{"compound": "KLi2AcBi2", "space_group": "P-3m1", "system": "(11-20) surface, 4.9 Å film", "method": "hybrid DFT (HSE06)", "mean distance to the nearest neighbour [Å]": 3.001, "distance between the film's outermost nuclei [Å]": 4.524, "shortest distance between two atoms [Å]": 2.797}
{"compound": "HfVS2Se2", "space_group": "Cm", "method": "rVV10", "formation energy [eV/atom]": -1.1}
{"compound": "Sr2ZnIn2", "space_group": "C2/m", "method": "HISS", "density of states within about 0.4 eV of the Fermi level [states/eV per atom]": 0.535}
{"compound": "Ti5Se4", "space_group": "I4/m", "system": "(101) face, film 9.7 angstroms in thickness", "method": "DFT (r2SCAN)", "calculated band gap [eV]": 0.0}
{"compound": "RbGeF2Cl", "space_group": "P2_1/m", "system": "(010) face, film 12.0 angstroms in thickness", "method": "hybrid DFT (HSE06)", "mean distance to the nearest neighbour [Å]": 2.135, "distance between the film's outermost nuclei [Å]": 11.94, "shortest distance between two atoms [Å]": 1.807}
{"compound": "Ga6P5As", "space_group": "C2", "method": "DFT (r2SCAN)", "transverse speed of sound in a polycrystal [km/s]": 3.594, "elastic Debye temperature [K]": 432.1}
{"compound": "K2FeGeTe4", "space_group": "I-42m", "system": "Cu substituting for Fe, 1 in 4", "method": "DFT (r2SCAN)", "net spin moment of the cell [μB]": 13, "largest spin moment on one atom [μB]": 3.572}
{"compound": "SnSiGe2", "space_group": "Imm2", "system": "(110) face, 11.8 Å thick hydrogen-passivated film", "method": "hybrid DFT (HSE06)", "ionization energy [eV]": 4.8}
{"compound": "Sc3NiAl3Si2", "system": "thin film exposing the (10-10) face, ~11 Å thick, indexed on the ordered crystal's axes, outermost Sc replaced by Mg", "method": "DFT-PBEsol", "work function [eV]": 3.9}
{"compound": "In2Po5", "space_group": "C2/m", "system": "sheet, 1 layer", "method": "r²SCAN+D3(BJ)", "hole mass (harmonic mean over directions) [m_e]": 0.987}
{"compound": "Cu2MoBr6", "system": "2D sheet", "method": "DFT (r2SCAN)", "calculated widest gap near the Fermi level [eV]": 1.478, "calculated gap between filled and empty levels [eV]": 0.000}
{"compound": "BaSrSi", "space_group": "Pnma", "system": "(100) surface, 12.6 Å film", "method": "DFT (r2SCAN)", "surface energy [J/m2]": 0.5}
{"compound": "Y3Zn2Ga", "space_group": "P4/mmm", "system": "neutral Y(Zn) defect, 24-atom simulation cell, with respect to the elemental phases", "method": "DFT (r2SCAN)", "formation energy [eV]": 2.3}
{"compound": "Ti3In", "system": "thin film exposing the (10-10) face, thickness t ≈ 10 Å", "method": "DFT (r2SCAN)", "remark": "doubtful: the cells may differ in a second way, such as a distortion that only some of them made, so their differences needn't come from the stated change", "work function [eV]": 4.2}
{"compound": "Bi2CuO4", "space_group": "P4/ncc", "system": "Pt(Cu) defect, substitution level 1/4", "method": "hybrid DFT (HSE06)", "remark": "not the ground state", "calculated widest gap near the Fermi level [eV]": 2.318, "calculated gap between filled and empty levels [eV]": 2.318, "net spin moment of the cell [μB]": 3, "largest spin moment on one atom [μB]": 0.738, "observed": "undoped Bi2CuO4 (P4/ncc): band gap 1.48 eV"}
{"compound": "Pt3Cu2", "space_group": "P4/m", "method": "DFT-PBEsol", "volume [Å³/atom]": 14}